Calculated properties

| crystal | symmetry | functional | computed Eg [eV] |
|---|---|---|---|
| Ag4SiO4 | P42/n | HSE06 | 1.86 |